* Ca2Os2Ge2C (C2/m): GGA-PBEsol DOS near E_F (about ±0.2 eV) 0.346 states/eV per atom